V2WCr (F-43m, no. 216)
functional: r²SCAN
V–Cr nearest-neighbor distance: 2.59 Å
minimum V–V interatomic distance: 2.59 Å
V–W nearest-neighbor distance: 2.59 Å

Yb2CuGe4O12 (P-1, no. 2)
functional: r2SCAN+U
Ge–O nearest-neighbor distance: 1.73 Å
Cu–O nearest-neighbor distance: 1.96 Å
Yb–O nearest-neighbor distance: 2.20 Å

C15H13Br3N2O3 (P-1, no. 2)
functional: r2SCAN+rVV10
C–Br nearest-neighbor distance: 1.90 Å

MgCrB4 (Pbam, no. 55)
functional: r²SCAN
minimum B–B interatomic distance: 1.71 Å
Cr–B nearest-neighbor distance: 2.22 Å
Mg–B nearest-neighbor distance: 2.51 Å

indium borate (Pnma, no. 62)
functional: r²SCAN
B–O nearest-neighbor distance: 1.37 Å
In–O nearest-neighbor distance: 2.15 Å

AgCu3Cl4 (I-42m, no. 121)
functional: r²SCAN
Cu–Cl nearest-neighbor distance: 2.32 Å
Ag–Cl nearest-neighbor distance: 2.58 Å

Mg2CrTaN4 (P2/m)
functional: r²SCAN
Ta–N nearest-neighbor distance: 2.08 Å
Cr–N nearest-neighbor distance: 2.10 Å
Mg–N nearest-neighbor distance: 2.18 Å

Rb2SnGe3O9 (P63/m, no. 176)
functional: r²SCAN
Ge–O nearest-neighbor distance: 1.72 Å
Sn–O nearest-neighbor distance: 2.05 Å
Rb–O nearest-neighbor distance: 2.90 Å

Nb6GaC4 (Cmcm, no. 63)
functional: r²SCAN
Nb–C nearest-neighbor distance: 2.13 Å
Nb–Ga nearest-neighbor distance: 2.61 Å

K3AuS2 (R-3c)
functional: r2SCAN+rVV10
Au–S nearest-neighbor distance: 2.31 Å
K–S nearest-neighbor distance: 3.19 Å

La5Ga2Al (I4/mcm)
functional: r²SCAN
minimum Ga–Ga interatomic distance: 2.63 Å
La–Ga nearest-neighbor distance: 3.26 Å
La–Al nearest-neighbor distance: 3.35 Å

Hf2Zr3Si4 (P21/c, no. 14)
functional: r²SCAN
minimum Si–Si interatomic distance: 2.44 Å
Zr–Si nearest-neighbor distance: 2.63 Å
Hf–Si nearest-neighbor distance: 2.76 Å

MgIrTlH6 (P312)
functional: r²SCAN
Ir–H nearest-neighbor distance: 1.67 Å
Mg–H nearest-neighbor distance: 2.05 Å
Tl–H nearest-neighbor distance: 2.53 Å

magnesium gallate (Cm, no. 8)
functional: r²SCAN
Ga–O nearest-neighbor distance: 1.85 Å
Mg–O nearest-neighbor distance: 1.94 Å

Ac2NiSnO6 (P21/c, no. 14)
functional: r2SCAN+U
Sn–O nearest-neighbor distance: 2.06 Å
Ni–O nearest-neighbor distance: 2.09 Å
Ac–O nearest-neighbor distance: 2.52 Å

SrLa3Pd8 (R3m, no. 160)
functional: r²SCAN
minimum Pd–Pd interatomic distance: 2.75 Å
La–Pd nearest-neighbor distance: 3.22 Å
Sr–Pd nearest-neighbor distance: 3.25 Å